First-principles data

Si(001)/Sc3Si5(11-20) heterointerface with Al atoms occupying Si sites (at a coverage of 1.12 × 10¹⁴ atoms cm⁻²) was studied in DFT-HSE06 (remark: a nearly equal site gives another shift; an idealized interface; the same calculation in r2SCAN failed its lab check), where its n-type SBH modulation by the interfacial dopant, relative to the undoped contact equals 0.20 eV.